DFT results

Crystal; Case; Theory; Remark; Energy of the heaped or upright form less the flat-lying form [eV]
Cu_3/graphene; non-reacted adsorption configuration; r2SCAN+rVV10; this method missed its lab check; -0.55
cluster of 5 Au atoms on the bare GaAs(110) surface; non-reacted adsorption configuration; r2SCAN+rVV10; "this method missed its lab check; may include a change of the surface itself; a larger cell may hold a lower, longer shape; the flat form isn't level"; 0.46
Mn_6 on single-layer WS2; non-reacted adsorption configuration; DFT-PBEsol; "the same calculation in r2SCAN+rVV10 missed its lab check; the flat form isn't level"; -1.57
a 2-atom Cu cluster on bare Si0.5Ge0.5(100), with buckled dimers (p(2×2)); unreacted with the surface; r2SCAN+rVV10; "this method missed its lab check; an atom lies within the surface"; 0.10
Ni cluster (n = 4) deposited on α-cristobalite SiO2(101) with 4.9 Q³ (single) silanols per nm²; non-reacted adsorption configuration; HSE06+D3(BJ)//r2SCAN+rVV10; "the same calculation in r2SCAN+rVV10 missed its lab check; may include a change of the surface itself; rests on an intact structure that is metastable against reacting with the surface; the program warned about an electronic state; the flat form isn't level"; 0.31
Ni_5 on TiN(111) whose next N layer is fully replaced by O; non-reacted adsorption configuration; r2SCAN+rVV10; "this method missed its lab check; an idealized termination"; -0.20
supported Sb_2 cluster on bare m-HfO2(-111); non-reacted adsorption configuration; r2SCAN+rVV10; "this method missed its lab check; the heaped form may be barely stable, or a saddle"; 0.93
Ta4/Ir(111); non-reacted adsorption configuration; r2SCAN+rVV10; "this method missed its lab check; rests on an intact structure that is metastable against reacting with the surface"; 1.43